Calculated properties

compound & symmetry & system & functional & result \\
\hline
YSc4N5 & Immm, orthorhombic & +3% biaxial strain in (001), no Poisson relaxation & PET-OMat-S (machine-learned potential) & strain energy 29.65 meV/atom; average in-plane stress (tensile positive) 12.15 GPa \\
Re3B & Cmcm & +3% uniaxial strain along [010], other dimensions held & PET-OMat-S (machine-learned potential) & strain energy 16.57 meV/atom; uniaxial stress σ (positive in tension) 13.71 GPa \\
MgSn5O6 & P4mm, tetragonal & (001) in-plane biaxial strain of -0.75% & PBE+D3(BJ) & strain energy 1.160 meV/atom; average in-plane stress (tensile positive) -1.293 GPa \\
hcp Li & P63/mmc & +1.2% biaxial strain in the (11-20) plane & MEAM (force field) & strain energy 0.426 meV/atom; average in-plane stress (tensile positive) 0.270 GPa \\